First-principles data

| formula | space group | system | method | remark | result |
|---|---|---|---|---|---|
| Ti2HfCN2 | Imm2 | (010) surface, 4.3 Å film | DFT-PBEsol | - | N(E) within ~0.2 eV of EF 0.453 states/eV per atom |
| MoTaN2 | - | thin film exposing the (10-10) face, around 8 angstroms thick, outermost nitrogen swapped out for carbon | DFT-PBEsol | - | N(E) within ~0.2 eV of EF 0.433 states/eV per atom |
| bismuth-I(0001) slab | - | 11.6 Å thin film | PBE+D3(BJ) | doubtful | N(E) within ~0.2 eV of EF 0.099 states/eV per atom |
| monoclinic SnTiS3Se | Pm | two-dimensional structure, 2 monolayers | DFT (LDA) | - | N(E) within ~0.2 eV of EF 0.218 states/eV per atom |
| monoclinic niobium dioxide(001) slab | C2/m | 12.6 Å thin film | DFT-PBEsol | - | N(E) within ~0.2 eV of EF 0.464 states/eV per atom |
| tetragonal NiCoFe(100) slab | I4mm | 6.1 Å thin film | DFT-PBEsol | - | N(E) within ~0.2 eV of EF 1.026 states/eV per atom; spin polarization ratio near the Fermi energy -66.94 %; largest local spin magnetic moment μ_spin 2.842 μB |
| rock-salt titanium monocarbide | Fm-3m | - | DFT-PBEsol | - | N(E) within ~0.2 eV of EF 0.150 states/eV per atom |
| tetragonal CuSnO2 | P4mm | - | PBEsol+D3(BJ) | - | N(E) within ~0.2 eV of EF 0.434 states/eV per atom; average vF 3.400 10⁵ m/s |
| In2Sr | - | thin film exposing the (10-10) face, roughly 9 angstroms thick | DFT-PBEsol | doubtful | N(E) within ~0.2 eV of EF 0.851 states/eV per atom |
| cubic HgPt3(111) slab | Pm-3m | 6.9 Å thin film | optB88-vdW | - | N(E) within ~0.2 eV of EF 1.112 states/eV per atom |
| cubic tungsten(110) slab | Im-3m | 4.5 Å thin film | RPBE | - | N(E) within ~0.2 eV of EF 0.969 states/eV per atom |
| rhombohedral MoTiC2(10-10) slab | R-3m | 4.4 Å thin film | DFT-PBE | - | N(E) within ~0.2 eV of EF 0.531 states/eV per atom |
| Co2Fe | - | thin film exposing the (0001) face, approximately 12 Å thick, {111} in cubic notation, with iridium replacing the outermost cobalt | PW91 | - | N(E) within ~0.2 eV of EF 1.212 states/eV per atom; spin polarization ratio near the Fermi energy 9.86 %; largest local spin magnetic moment μ_spin 2.329 μB |
| cubic GaLa3(111) slab | Pm-3m | 14.3 Å thin film | DFT-PBE | - | N(E) within ~0.2 eV of EF 1.272 states/eV per atom |
| monoclinic Ta3GeSi5(001) slab | C2 | 13.3 Å thin film | DFT-PBE | - | N(E) within ~0.2 eV of EF 0.631 states/eV per atom |
| Al2Cu | - | (101) film, about 8 Å thick, with Ru for the outermost Cu | DFT-PBEsol | doubtful | N(E) within ~0.2 eV of EF 0.428 states/eV per atom |